Calculated properties

Q: What does r²SCAN+rVV10 give for the reaction HF(g) → F(surface) + 1/2 H2(g) on initially clean Ir(100) after adsorption of 13.6 F atoms per nm² (cell area 1.18 nm²) (remark: this method missed its lab check)?
A: The integral reaction energy at this coverage, averaged from zero coverage is 0.09 eV.

Q: What does r²SCAN+rVV10 give for the reaction N(surface) + 3 HCl(g) → 3 Cl(surface) + NH3(g) on ZrN(100), starting from the clean surface, with 1.2 N per nm² each exchanged for 3 Cl (cell area 0.84 nm²) (remark: not checked against measurements)?
A: The integral reaction energy at this coverage, averaged from zero coverage is -4.92 eV.

Task: estimate the rev-vdW-DF2//r²SCAN+rVV10 result for the reaction N(surface) + 3 HBr(g) → 3 Br(surface) + NH3(g) on reconstructed clean β-Si3N4(0001) surface after replacement of 1.3 N atoms per nm² with 3 Br each (cell area 1.50 nm²) (remark: not checked against measurements; a rebuilt layer, which a real surface needn't reach; its edge-sharing tetrahedra may be unusually reactive).
Answer: integral reaction energy at this coverage, averaged from zero coverage -6.54 eV and mean ΔE_rxn from 0.7 nm⁻² up to this coverage -7.34 eV

Task: estimate the rev-vdW-DF2//r²SCAN+rVV10 result for the reaction HCl(g) → Cl(surface) + 1/2 H2(g) on initially bare Pd(100), after adsorbing 9.9 Cl per nm² (1.21 nm² cell) (remark: r2SCAN+rVV10 missed its lab check; its electronic state is in doubt; r2SCAN+rVV10's magnetism here may be an artefact).
Answer: integral reaction energy at this coverage, averaged from zero coverage -0.53 eV

Task: estimate the RPBE//r²SCAN+rVV10 result for the reaction H2S(g) → S(surface) + H2(g) on initially clean Cu(100) after adsorption of 11.8 S atoms per nm² (cell area 1.01 nm²) (remark: r2SCAN+rVV10 missed its lab check; a rebuilt layer, which a real surface needn't reach).
Answer: integral reaction energy at this coverage, averaged from zero coverage -0.49 eV

Task: estimate the RPBE//r²SCAN+rVV10 result for the reaction H2S(g) → S(surface) + H2(g) on initially bare Al(100), after adsorbing 3.1 S per nm² (1.27 nm² cell) (remark: r2SCAN+rVV10 missed its lab check; a rebuilt layer, which a real surface needn't reach).
Answer: integral reaction energy at this coverage, averaged from zero coverage -1.44 eV

Q: What does r²SCAN+rVV10 give for the reaction H(surface) + HBr(g) → Br(surface) + H2(g) on Ge(100)-(2×1), with one H on each dimer atom, after replacing 4.7 H per nm² by Br (1.28 nm² cell) (remark: this method missed its lab check on metals)?
A: The integral reaction energy at this coverage, averaged from zero coverage is -0.83 eV and the mean ΔE_rxn from 3.1 nm⁻² up to this coverage is -0.76 eV.

Q: What does r²SCAN+rVV10 give for the reaction OH(surface) + 1/2 Br2(g) → Br(surface) + 1/2 O2(g) + 1/2 H2(g) on SrO-terminated, hydroxylated and reconstructed tetragonal SrTiO3(001) surface with two-Sr-bridging OH and lattice OH, after exchanging 6.6 OH per nm² for Br (cell area 1.21 nm²) (remark: not checked against measurements; a rebuilt layer, which a real surface needn't reach)?
A: The integral reaction energy at this coverage, averaged from zero coverage is 1.24 eV.

Task: estimate the HSE06//r²SCAN+rVV10 result for the reaction O(surface) + H2S(g) → S(surface) + H2O(g) on initially bare rutile GeO2(110), after replacing 0.9 O per nm² by S (cell area 1.07 nm²) (remark: not checked against measurements; sensitive to the slab's thickness).
Answer: integral reaction energy at this coverage, averaged from zero coverage -0.04 eV

Q: What does HSE06//r²SCAN+rVV10 give for the reaction HF(g) → HF(surface, split or whole) on GaN(0001):F (3 F per 4 top Ga) + 7.6 HF nm⁻² (cell area 1.05 nm²) (remark: not checked against measurements; a rebuilt layer, which a real surface needn't reach; the polar slab has an unscreened field)?
A: The integral reaction energy at this coverage, averaged from zero coverage is -1.16 eV and the mean ΔE_rxn from 5.7 nm⁻² up to this coverage is -1.14 eV.

Task: estimate the rev-vdW-DF2//r²SCAN+rVV10 result for the reaction HBr(g) → HBr(surface, split or whole) on surface obtained by adsorbing 0.9 HBr per nm² on bare a-Al2O3 (cell area 1.11 nm²) (remark: not checked against measurements; a rebuilt layer, which a real surface needn't reach; one patch of a glass that a learned potential made).
Answer: integral reaction energy at this coverage, averaged from zero coverage -2.41 eV

Q: What does r²SCAN+rVV10 give for the reaction 1/2 O2(g) → O(surface) on initially clean Ta(110) after adsorption of 1.1 O atoms per nm² (cell area 0.92 nm²) (remark: this method missed its lab check)?
A: The integral reaction energy at this coverage, averaged from zero coverage is -5.35 eV.

Q: What does r²SCAN+rVV10 give for the reaction 1/2 Cl2(g) → Cl(surface) on initially bare 4H-SiC(11-20) slab + 1.9 Cl nm⁻² (cell area 1.07 nm²) (remark: this method missed its lab check on metals)?
A: The integral reaction energy at this coverage, averaged from zero coverage is -2.47 eV.

Q: What does RPBE//r²SCAN+rVV10 give for the reaction 1/2 H2(g) → H(surface) on clean rutile SnO2(110) surface with 3.1 H nm⁻² adsorbed (cell area 1.29 nm²) (remark: not checked against measurements; a rebuilt layer, which a real surface needn't reach; electrons probably enter the slab's conduction band, so it's sensitive to the cell and method; sensitive to the slab's thickness)?
A: The integral reaction energy at this coverage, averaged from zero coverage is -0.99 eV and the mean ΔE_rxn from 1.6 nm⁻² up to this coverage is -0.95 eV.

Task: estimate the r²SCAN+rVV10 result for the reaction H(surface) + HI(g) → I(surface) + H2(g) on Si(110), with one H on each top Si atom, after replacing 4.8 H per nm² by I (1.25 nm² cell) (remark: this method missed its lab check on metals).
Answer: integral reaction energy at this coverage, averaged from zero coverage -0.77 eV and mean ΔE_rxn from 2.4 nm⁻² up to this coverage -0.65 eV

Q: What does RPBE//r²SCAN+rVV10 give for the reaction 1/2 Br2(g) → Br(surface) on initially clean Nb(110) after adsorption of 13.0 Br atoms per nm² (cell area 0.92 nm²) (remark: r2SCAN+rVV10 missed its lab check; a rebuilt layer, which a real surface needn't reach)?
A: The integral reaction energy at this coverage, averaged from zero coverage is -1.69 eV and the mean ΔE_rxn from 9.8 nm⁻² up to this coverage is -0.94 eV.